Computed values

| formula | space group | system | functional | remark | theoretical VBM–CBM gap [eV] | measured |
|---|---|---|---|---|---|---|
| SrMgAg (100) | #129 | 4.5 Å thick layer | r2SCAN+SOC | - | 0.00 | - |
| Ga2GeTe (110) | #122 | 8.4 Å thick layer | DFT-LDA | - | 0.58 | - |
| Ta5Nb4Ru (110) | #123 | 9.1 Å thick layer | HSE | - | 0.00 | - |
| RuPS (001) | #14 | 8.1 Å thick layer | MVS | - | 0.00 | - |
| VO (vanadium monoxide) | #129 | (100) facet, 4.2 Å thick layer | HISS | - | 0.00 | - |
| La3GaSi | P21/m | (100) surface, 13.7 Å film | r²SCAN | - | 0.00 | - |
| Ca3FeN3 | Cmcm | (001) surface, 7.4 Å film | r²SCAN | doubtful: the gap is so narrow that the bands may be crossed or inverted | 0.11 | - |
| HfAu4Ga | Cmmm | (100) surface, 4.9 Å film | r²SCAN | - | 0.00 | - |
| RuIn3 (100) | #136 | 14.0 Å thick layer | vdW-DF3-opt2 | - | 0.00 | - |
| RhAu4 | - | (101)-oriented film, t_film ≈ 10 Å, surface ∥ parent {531}_cubic, outermost Au → Pt | r²SCAN | - | 0.00 | - |
| NaO2Br | #14 | - | HISS | - | 4.57 | - |
| Co5Pd3 (11-20) | #156 | 6.5 Å thick layer | HISS | - | 0.00 | - |
| LuLi3Ag2 | C2/m | - | GGA-PBEsol | - | 0.00 | - |
| Ti2Nb2In | #12 | - | r²SCAN | - | 0.00 | - |
| AcTlSe2 | R-3m | (10-10) surface, 13.0 Å film | HSE | - | 1.96 | - |
| VCrFe2 (110) | #216 | 4.0 Å thick layer | AM05 | - | 0.00 | - |
| Ge6SiC (11-20) | #160 | 7.6 Å thick layer | HISS | - | 0.65 | - |
| Ag2SiSSe2 | #36 | - | r2SCAN0 | - | 2.80 | - |
| MgZnGa | P-6m2 | (11-20) surface, 6.5 Å film | HSE | - | 0.00 | - |
| Sc3Pt2 | - | (10-10)-oriented film, ≈12 Å thick, Pt → Pd substitution at the outermost Pt sites | vdW-DF3-opt2 | - | 0.00 | - |
| RhNi3 (111) | #221 | 8.2 Å thick layer | r²SCAN | - | 0.00 | - |
| RhAuIn4 | - | (101)-oriented film, t_film ≈ 7 Å, surface ∥ parent {111}_cubic, outermost In → Al | DFT-LDA | - | 0.00 | - |
| MgCdZnSe3 (010) | #44 | 4.2 Å thick layer | PBEsol+D3(BJ) | - | 2.25 | - |
| CsBr (cesium bromide) | #194 | (11-20) facet, 12.4 Å thick layer | HSE | - | 4.66 | bulk CsBr (Pm-3m): band gap = 7.3 eV |
| Sc2Ni6Si | - | (0001) film, about 11 Å thick (on the ordered crystal's own axes), with Pd for the outermost Ni | HSE | - | 0.00 | - |
| Ca4Ir2Rh2AlGa | #5 | - | GGA-PBEsol | - | 0.00 | - |
| ScIn4N5 | #87 | - | GGA-PBEsol | - | 0.74 | - |
| MgAs2 | - | (001) film, about 8 Å thick, with Bi for the outermost As | optB88-vdW | - | 0.93 | - |
| W6Se3S | Amm2 | - | HISS | - | 0.00 | - |
| Ta9Nb2 (001) | #12 | 10.9 Å thick layer | v2-sregTM | - | 0.00 | - |
| RbSrSb (100) | #129 | 8.4 Å thick layer | HSE | - | 1.10 | - |
| Co2PtNi3 | Amm2 | (010) surface, 3.9 Å film | GGA-PBEsol | - | 0.00 | - |